Calculated properties

PBEsol gives the monoclinic CoLa4Cl5 (100) surface (space group C2/m, #12) (16.0 Å thick film) an E_vac − E_F of 2.46 eV.
r2SCAN0 predicts that CaMnF5 (space group C2/c) (remark: not the ground state) has a computed highest occupied to lowest unoccupied eigenvalue gap of 4.281 eV and a highest spin moment of any atom of 3.784 μB.
HSE06 gives AsTe2 (space group C2/m) a computed highest occupied to lowest unoccupied eigenvalue gap of 0.000 eV.
r2SCAN gives a gallium-for-nickel substitution in tetragonal Ni2ZrSi2 (space group I4/mmm, #139) (1 of 10 replaced) an a of 3.744 Å, a lattice constant c of 9.804 Å, an average distance from the impurity site to the 4 nearest atoms of 2.407 Å and a lattice volume change on a per-atom basis of 1.335 %.